formula & symmetry & method & mean atomic volume [A^3/atom] \\
\hline
Mg$_{2}$VO$_{3}$ & C2/m, No. 12 & HSE06 hybrid DFT & 9.5 \\